Calculated properties

1. Cl/Ir(111) adlayer system with atomic Cl, 1.03 nm² cell: optB88-vdW//rev-vdW-DF2 average formation energy per adsorbate with respect to Cl<sub>2</sub> gas, 9.7 adsorbates/nm² -1.47 eV, average formation energy per adsorbate with respect to Cl<sub>2</sub> gas, 10.7 adsorbates/nm² -1.36 eV, average formation energy per adsorbate with respect to Cl<sub>2</sub> gas, 11.6 adsorbates/nm² -1.26 eV, average formation energy per adsorbate with respect to Cl<sub>2</sub> gas, 15.5 adsorbates/nm² -0.74 eV
2. atomic Cl adlayer on N-terminated ε-TaN(10-11), 1.12 nm² cell: optB88-vdW//rev-vdW-DF2 (remark: not checked against measurements; the surface itself rearranges; at best metastable in rev-vdW-DF2; a forced packing, past saturation) average formation energy per adsorbate with respect to Cl<sub>2</sub> gas, 14.3 adsorbates/nm² -1.41 eV